Calculated properties

orthorhombic Cs$_{2}$SiP$_{2}$ in Ibam, #72
functional: r²SCAN0
calculated band gap: 2.90 eV